1. ZrRhSn [P-62c, #190], DFT-r2SCAN optimised crystal structure: r²SCAN + spin-orbit coupling + Boltzmann transport with a constant mean free path (remark: the same calculation in r2SCAN missed its lab check; so anisotropic that a polycrystal's value can lie far from the mean) 1/(e·abs(mean RH)) at 295 K 0.508 ×10²² cm⁻³, carrier Hall mobility normalised to a mean free path of 1 nm at 295 K 3.47 cm² V⁻¹ s⁻¹
2. Mg3Co2Ga7 [C2/c, #15], r2SCAN cell and atomic positions, with b > c > a: HSE06 + Boltzmann transport with a constant mean free path (remark: the same calculation in r2SCAN missed its lab check; so anisotropic that a polycrystal's value can lie far from the mean) 1/(e·abs(mean RH)) at 295 K 2.14 ×10²² cm⁻³, carrier Hall mobility normalised to a mean free path of 1 nm at 295 K 1.41 cm² V⁻¹ s⁻¹
3. Zr5Ir3 [P63/mcm, #193], DFT-r2SCAN optimised crystal structure: LAK + Boltzmann transport with a constant mean free path (remark: the same calculation in r2SCAN missed its lab check; so anisotropic that a polycrystal's value can lie far from the mean) 1/(e·abs(mean RH)) at 295 K 1.52 ×10²² cm⁻³, carrier Hall mobility normalised to a mean free path of 1 nm at 295 K 2.17 cm² V⁻¹ s⁻¹
4. Nb2CS MAX phase [P63/mmc, #194], DFT-r2SCAN optimised crystal structure: HSE06 + Boltzmann transport with a constant mean free path (remark: the same calculation in r2SCAN missed its lab check; so anisotropic that a polycrystal's value can lie far from the mean) 1/(e·abs(mean RH)) at 295 K 6.69 ×10²² cm⁻³, carrier Hall mobility normalised to a mean free path of 1 nm at 295 K 0.771 cm² V⁻¹ s⁻¹
5. CaMgPb [Pnma, #62], r2SCAN-optimized geometry with lattice parameters b < a < c: LAK + Boltzmann transport with a constant mean free path (remark: the same calculation in r2SCAN missed its lab check; its Fermi surface is small, so slight doping could change this greatly) 1/(e·abs(mean RH)) at 295 K 1.85 ×10²² cm⁻³, carrier Hall mobility normalised to a mean free path of 1 nm at 295 K 0.206 cm² V⁻¹ s⁻¹
6. ordered PtCd0.5Zn0.5 [P4/mmm, #123], DFT-r2SCAN optimised crystal structure: HSE06 + Boltzmann transport with a constant mean free path (remark: the same calculation in r2SCAN missed its lab check) 1/(e·abs(mean RH)) at 295 K 4.86 ×10²² cm⁻³, carrier Hall mobility normalised to a mean free path of 1 nm at 295 K 1.07 cm² V⁻¹ s⁻¹
7. YCuIn [P-62m, #189], DFT-r2SCAN optimised crystal structure: r²SCAN + Boltzmann transport with a constant mean free path (remark: this method missed its lab check; so anisotropic that a polycrystal's value can lie far from the mean) 1/(e·abs(mean RH)) at 295 K 0.905 ×10²² cm⁻³, carrier Hall mobility normalised to a mean free path of 1 nm at 295 K 3.55 cm² V⁻¹ s⁻¹
8. LaPd2In [P63/mmc, #194], DFT-r2SCAN optimised crystal structure: PBEsol + Boltzmann transport with a constant mean free path (remark: the same calculation in r2SCAN missed its lab check) 1/(e·abs(mean RH)) at 295 K 3.52 ×10²² cm⁻³, carrier Hall mobility normalised to a mean free path of 1 nm at 295 K 1.24 cm² V⁻¹ s⁻¹
9. Ni2NbSn [Fm-3m], r2SCAN structure: LAK + Boltzmann transport with a constant mean free path (remark: the same calculation in r2SCAN missed its lab check; the lattice has imaginary phonons at 295 K in one or more functionals) 1/(e·abs(mean RH)) at 295 K 2.20 ×10²² cm⁻³, carrier Hall mobility normalised to a mean free path of 1 nm at 295 K 2.32 cm² V⁻¹ s⁻¹
10. Hf2Ni [I4/mcm, #140], DFT-r2SCAN optimised crystal structure: r²SCAN + Boltzmann transport with a constant mean free path (remark: this method missed its lab check; the bands' parts of the mean Hall coefficient nearly cancel, so unequal scattering could change even its sign) 1/(e·abs(mean RH)) at 295 K 1.13 ×10²² cm⁻³, carrier Hall mobility normalised to a mean free path of 1 nm at 295 K 1.90 cm² V⁻¹ s⁻¹
11. SrPdAs [P63/mmc, #194], DFT-r2SCAN optimised crystal structure: r²SCAN + Boltzmann transport with a constant mean free path (remark: this method missed its lab check; so anisotropic that a polycrystal's value can lie far from the mean) 1/(e·abs(mean RH)) at 295 K 0.835 ×10²² cm⁻³, carrier Hall mobility normalised to a mean free path of 1 nm at 295 K 4.51 cm² V⁻¹ s⁻¹
12. skutterudite LaOs4Sb12, DFT-r2SCAN optimised crystal structure: r²SCAN + Boltzmann transport with a constant mean free path (remark: this method missed its lab check) 1/(e·abs(mean RH)) at 295 K 0.299 ×10²² cm⁻³, carrier Hall mobility normalised to a mean free path of 1 nm at 295 K 5.81 cm² V⁻¹ s⁻¹
13. C14 Laves phase Li2Ca [P63/mmc, #194], DFT-r2SCAN optimised crystal structure: LAK + Boltzmann transport with a constant mean free path (remark: the same calculation in r2SCAN missed its lab check) 1/(e·abs(mean RH)) at 295 K 11.3 ×10²² cm⁻³, carrier Hall mobility normalised to a mean free path of 1 nm at 295 K 0.412 cm² V⁻¹ s⁻¹
14. TiIrSi [Pnma, #62], r2SCAN-optimized geometry with lattice parameters b < a < c: r²SCAN + spin-orbit coupling + Boltzmann transport with a constant mean free path (remark: the same calculation in r2SCAN missed its lab check) 1/(e·abs(mean RH)) at 295 K 5.05 ×10²² cm⁻³, carrier Hall mobility normalised to a mean free path of 1 nm at 295 K 0.652 cm² V⁻¹ s⁻¹
15. WAlB (tungsten aluminum boride) [Cmcm, #63], at the r2SCAN equilibrium geometry, lattice constants ordered c < a < b: PBEsol + Boltzmann transport with a constant mean free path (remark: the same calculation in r2SCAN missed its lab check; so anisotropic that a polycrystal's value can lie far from the mean) 1/(e·abs(mean RH)) at 295 K 0.732 ×10²² cm⁻³, carrier Hall mobility normalised to a mean free path of 1 nm at 295 K 3.86 cm² V⁻¹ s⁻¹
16. CuAl2-type Zr2Rh, DFT-r2SCAN optimised crystal structure: r²SCAN + spin-orbit coupling + Boltzmann transport with a constant mean free path (remark: the same calculation in r2SCAN missed its lab check; the lattice has imaginary phonons at 295 K in one or more functionals) 1/(e·abs(mean RH)) at 295 K 28.3 ×10²² cm⁻³, carrier Hall mobility normalised to a mean free path of 1 nm at 295 K 0.197 cm² V⁻¹ s⁻¹
17. LuAl [Pbcm, #57], at the r2SCAN equilibrium geometry, lattice constants ordered c < a < b: PBEsol + Boltzmann transport with a constant mean free path (remark: the same calculation in r2SCAN missed its lab check; the mean Hall coefficient's sign depends on the scattering that is assumed) 1/(e·abs(mean RH)) at 295 K 30.9 ×10²² cm⁻³, carrier Hall mobility normalised to a mean free path of 1 nm at 295 K 0.0964 cm² V⁻¹ s⁻¹
18. V2CAs [P63/mmc, #194], DFT-r2SCAN optimised crystal structure: r²SCAN + Boltzmann transport with a constant mean free path (remark: this method missed its lab check) 1/(e·abs(mean RH)) at 295 K 4.10 ×10²² cm⁻³, carrier Hall mobility normalised to a mean free path of 1 nm at 295 K 1.33 cm² V⁻¹ s⁻¹
19. fcc La [Fm-3m], r2SCAN structure: r²SCAN + Boltzmann transport with a constant mean free path (remark: this method missed its lab check; the structure isn't fully relaxed; the lattice has imaginary phonons at 295 K in one or more functionals) 1/(e·abs(mean RH)) at 295 K 52.3 ×10²² cm⁻³, carrier Hall mobility normalised to a mean free path of 1 nm at 295 K 0.147 cm² V⁻¹ s⁻¹
20. YCoIn5 [P4/mmm], r2SCAN structure: HSE06 + Boltzmann transport with a constant mean free path (remark: the same calculation in r2SCAN missed its lab check) 1/(e·abs(mean RH)) at 295 K 12.0 ×10²² cm⁻³, carrier Hall mobility normalised to a mean free path of 1 nm at 295 K 0.276 cm² V⁻¹ s⁻¹
21. Li2AuTl [F-43m, #216], DFT-r2SCAN optimised crystal structure: HSE06 + Boltzmann transport with a constant mean free path (remark: the same calculation in r2SCAN missed its lab check; the lattice has imaginary phonons at 295 K in one or more functionals) 1/(e·abs(mean RH)) at 295 K 10.2 ×10²² cm⁻³, carrier Hall mobility normalised to a mean free path of 1 nm at 295 K 0.585 cm² V⁻¹ s⁻¹
22. RhGa3 [P42/mnm, #136], DFT-r2SCAN optimised crystal structure: r²SCAN + spin-orbit coupling + Boltzmann transport with a constant mean free path (remark: the same calculation in r2SCAN missed its lab check) 1/(e·abs(mean RH)) at 295 K 1.65 ×10²² cm⁻³, carrier Hall mobility normalised to a mean free path of 1 nm at 295 K 0.621 cm² V⁻¹ s⁻¹
23. PtGa [P213, #198], DFT-r2SCAN optimised crystal structure: PBEsol + Boltzmann transport with a constant mean free path (remark: the same calculation in r2SCAN missed its lab check) 1/(e·abs(mean RH)) at 295 K 0.504 ×10²² cm⁻³, carrier Hall mobility normalised to a mean free path of 1 nm at 295 K 4.76 cm² V⁻¹ s⁻¹
24. BaRu3Sn6 [Cmcm, #63], at the r2SCAN equilibrium geometry, lattice constants ordered c < a < b: r²SCAN + spin-orbit coupling + Boltzmann transport with a constant mean free path (remark: the same calculation in r2SCAN missed its lab check; so anisotropic that a polycrystal's value can lie far from the mean) 1/(e·abs(mean RH)) at 295 K 1.00 ×10²² cm⁻³, carrier Hall mobility normalised to a mean free path of 1 nm at 295 K 1.66 cm² V⁻¹ s⁻¹